Formula & Symmetry & Case & Method & Remark & Result \\
\hline
TiAlTa2C4 & P2/m & - & PET-MAD-S 1.6 (machine-learned potential) & - & isotropic shear modulus μ (Hill approximation) 180.2 GPa; Hill Young's modulus E$_H$ 442.6 GPa; ν$_H$ 0.228; v$_L$ (polycrystal) 7.322 km/s; polycrystalline shear wave velocity 4.347 km/s; Debye temperature derived from elastic moduli 653.4 K \\
lithium hexafluorotantalate & Fm-3m & - & HSE06 hybrid DFT & - & calculated energy gap 8.55 eV \\
intermetallic Ti$_2$Ni & I4/mmm & (001) biaxial strain, ε = -1.2% & PET-OMAD-S (machine-learned potential) & without LO-TO splitting & highest-frequency Γ mode without LO–TO splitting 316 cm^-1 \\
intermetallic SrLaAgAl & F-43m & - & HSE06 hybrid DFT & - & lowest zone-center optical phonon frequency (negative if imaginary) 64.85 cm^-1 \\
CuSc3N2S2 & P-4m2 & on the lattice of CuIn3N2S2 & DFT (PBEsol) & - & lowest zone-center optical phonon frequency (negative if imaginary) 63.69 cm^-1 \\
NaMg$_4$Sb$_3$ (sodium magnesium antimonide) & P4/mmm & under 2 GPa & r2SCAN meta-GGA & - & atomic volume 27.6 A^3/atom \\
RbKGaF$_5$ (rubidium potassium gallium fluoride) & Pmmm & - & DD-RSH-CAM & - & calculated energy gap 12.86 eV \\
Ti$_5$WC$_3$ (titanium tungsten carbide) & P3m1 & - & MACE-MPA-0 (machine-learned potential) & without LO-TO splitting & highest-frequency Γ mode without LO–TO splitting 573 cm^-1 \\
GaKGeSe$_2$S$_2$ & C2 & - & optB88-vdW & - & calculated energy gap 1.98 eV \\
intermetallic MgAuZn & Pm & - & HSE06 hybrid DFT & - & ΔH$_f$ -0.32 eV per atom \\
Na2TeBr6 & Fm-3m & - & PBEsol+D3(BJ) & - & hole effective mass (harmonic mean over directions) 0.964 m₀ \\
GaAlSSe$_2$ & Cc & - & MACE-MPA-0 (machine-learned potential) & - & isotropic shear modulus μ (Hill approximation) 9.74 GPa; Hill Young's modulus E$_H$ 25.95 GPa; highest phonon frequency at q = 0 for the cell used in the calculation 449.0 cm^-1; energy of mixing ΔE$_{mix}$ (reference states: Ga$_2$SSe$_2$ and Al$_2$SSe$_2$, both in space group I41md) 2.958 meV atom⁻¹; ν$_H$ 0.332; v$_L$ (polycrystal) 3.394 km/s \\
ordered AlP$_{0.6}$As$_{0.4}$ & R3m & - & DFT (PBEsol) & - & atomic volume 21.4 A^3/atom \\
GeSi$_5$C$_5$Sn & P3m1 & (0001) biaxial strain, ε = -0.8% & HSE06 hybrid DFT & - & atomic volume 12.3 A^3/atom \\
BaSr$_2$As$_2$ (barium strontium arsenide) & P-3m1 & - & r2SCAN0 & doubtful: the cell and its end members may not have kept one structure & energy of mixing ΔE$_{mix}$ (reference states: Sr$_3$As$_2$ and Ba$_3$As$_2$, both in space group P-3m1) -34.50 meV atom⁻¹ \\
InCuGeS$_4$ & I-4 & - & r2SCAN meta-GGA & - & calculated energy gap 1.56 eV \\